Simulation summary

- MnTi<sub>5</sub>Te<sub>10</sub> (P-1, No. 2): r2SCAN+rVV10 Mn-site μ<sub>spin</sub> magnitude (incl. SOC) 4.15 Bohr magnetons, total spin magnetic moment with spin-orbit coupling 2.68 μB per formula unit
- NpPt<sub>3</sub> (P6<sub>3</sub>/mmc, No. 194): DFT-r2SCAN Np-site μ<sub>spin</sub> magnitude (incl. SOC) 2.83 Bohr magnetons, total spin magnetic moment with spin-orbit coupling 0.07 μB per formula unit
- Hf<sub>2</sub>Mo (I4/mmm, No. 139): DFT-r2SCAN Hf-site μ<sub>spin</sub> magnitude (incl. SOC) 0.15 Bohr magnetons, total spin magnetic moment with spin-orbit coupling 0.55 μB per formula unit
- Cr<sub>2</sub>Rh<sub>3</sub>Pt<sub>3</sub> (Pmmm, No. 47): DFT-r2SCAN Cr-site μ<sub>spin</sub> magnitude (incl. SOC) 3.01 Bohr magnetons
- Na<sub>2</sub>InUTe<sub>4</sub> (P2/m, No. 10): r2SCAN+rVV10 U-site μ<sub>spin</sub> magnitude (incl. SOC) 2.37 Bohr magnetons
- PdAuF<sub>6</sub> (P2<sub>1</sub>/c, No. 14): DFT-r2SCAN Au-site μ<sub>spin</sub> magnitude (incl. SOC) 0.49 Bohr magnetons
- La2AgSn (P21/m): DFT-r2SCAN La-site μ<sub>spin</sub> magnitude (incl. SOC) 0.18 Bohr magnetons, total spin magnetic moment with spin-orbit coupling 1.00 μB per formula unit
- FePtSb<sub>4</sub> (P2/m, No. 10): DFT-r2SCAN Fe-site μ<sub>spin</sub> magnitude (incl. SOC) 1.57 Bohr magnetons
- NpCu<sub>5</sub>Al<sub>7</sub> (Imm2, No. 44): DFT-r2SCAN Np-site μ<sub>spin</sub> magnitude (incl. SOC) 3.46 Bohr magnetons
- Na<sub>3</sub>Pu<sub>3</sub>TaS<sub>8</sub> (R-3m, No. 166): DFT-r2SCAN Pu-site μ<sub>spin</sub> magnitude (incl. SOC) 4.58 Bohr magnetons, Ta-site μ<sub>spin</sub> magnitude (incl. SOC) 0.42 Bohr magnetons, total spin magnetic moment with spin-orbit coupling 15.50 μB per formula unit
- Li<sub>2</sub>CeUF<sub>8</sub> (I-4, No. 82): r2SCAN+U Ce-site μ<sub>spin</sub> magnitude (incl. SOC) 0.96 Bohr magnetons, U-site μ<sub>spin</sub> magnitude (incl. SOC) 2.41 Bohr magnetons, total spin magnetic moment with spin-orbit coupling 3.89 μB per formula unit
- Tl<sub>4</sub>UPu<sub>3</sub>S<sub>8</sub> (R-3m, No. 166): r2SCAN+rVV10 U-site μ<sub>spin</sub> magnitude (incl. SOC) 2.26 Bohr magnetons, Pu-site μ<sub>spin</sub> magnitude (incl. SOC) 4.61 Bohr magnetons, total spin magnetic moment with spin-orbit coupling 17.40 μB per formula unit
- AgHg<sub>4</sub>F<sub>10</sub> (C2/m, No. 12): DFT-r2SCAN Ag-site μ<sub>spin</sub> magnitude (incl. SOC) 0.54 Bohr magnetons
- VCrPt<sub>2</sub> (P4/mmm, No. 123): DFT-r2SCAN V-site μ<sub>spin</sub> magnitude (incl. SOC) 1.59 Bohr magnetons, Cr-site μ<sub>spin</sub> magnitude (incl. SOC) 2.86 Bohr magnetons, total spin magnetic moment with spin-orbit coupling 1.29 μB per formula unit
- PuHfH<sub>4</sub> (P4/mmm, No. 123): DFT-r2SCAN Pu-site μ<sub>spin</sub> magnitude (incl. SOC) 4.16 Bohr magnetons
- W<sub>2</sub>CoIr<sub>5</sub> (Amm2, No. 38): DFT-r2SCAN Co-site μ<sub>spin</sub> magnitude (incl. SOC) 1.66 Bohr magnetons